First-principles data

Q: What does r2SCAN on r2SCAN+rVV10 geometries give for the reaction Ti-O + HF → Ti-F + H-O of one molecule with one Ti-O bond in SrTiO$_{3}$ glass (at one 1.8 Å bond picked as typical, with the attacked Ti bonded to 4 O, and the leaving O to 1 Ti and 4 Sr at angles of 83°, 86°, 106° and 120° to the bond) (remark: the same calculation in r2SCAN+rVV10 missed its lab check on reaction energies; a learned potential made the glass; other bonds change too; the search is unsure in glasses with a metal; the molecule falls apart with no barrier; the attacked bond doesn't fully break)?
A: The reaction energy ΔE referenced to the isolated molecule and the bare glass, negative if favorable is -0.62 eV.

Task: estimate the r2SCAN+rVV10//rev-vdW-DF2 result for the SiH$_{3}$CH$_{3}$* → SiH$_{2}$CH$_{3}$* + H* step on a NiSi(111) slab with Ni/Si termination and 0.6 iPr-dad per nm² already adsorbed (1.54 nm² cell, iPr-dad: 1,4-diisopropyl-1,4-diazabutadiene) (remark: not checked against measurements; an adsorbed state may be short-lived).
Answer: Δ$_{r}$E for separately adsorbed species -1.45 eV